Compound & Symmetry & System & Method & Result \\
\hline
GdNi2Sn & P6_3/mmc & - & r²SCAN & density ρ 9.10 g/cc; formation energy ΔEcp relative to the most competing phases 36 meV atom⁻¹; energy of cohesion 4.61 eV atom⁻¹; N(EF) 0.53 per eV per atom \\
LaBiO4 & C2/c & - & HSE & computed direct band gap 2.73 eV; density ρ 7.74 g/cc; formation energy ΔEcp relative to the most competing phases 36 meV atom⁻¹ \\
CoAl3 & C2/m & bromine interstitial & r²SCAN & relaxation volume Ω_rel of an interstitial bromine atom 14.1 Å^3; net spin moment change of the simulation cell after inserting one bromine atom 0.00 Bohr magnetons \\
Fe3Al2Ge & P63/mmc & (11-22) surface & r2SCAN+rVV10 & WF 4.34 eV \\
Ir4Zn3Si & Im-3m & - & r²SCAN & current spin polarization P (majority minus minority) 0.00 %; min. plasma freq. over all directions 6.02 eV; largest principal plasma frequency 6.02 eV; ρλ product 12.2 10⁻¹⁶ Ω m²; ρλ along the best axis 12.2 10⁻¹⁶ Ω m²; resistivity times electron mean free path along the axis where the product is largest 12.2 10⁻¹⁶ Ω m² \\
Bi2Sb2S3 & R-3m & - & r2SCAN+D4 & bulk modulus B 32 GPa \\
Pb2WO5 & C2/m & - & a fit to the RPA's screening (on r2SCAN's bands) & inverse screening length 1.27 Å⁻¹ \\
Y6GaS5 & C2/m & - & r2SCAN+rVV10 & net magnetization 0.00 μB per atom \\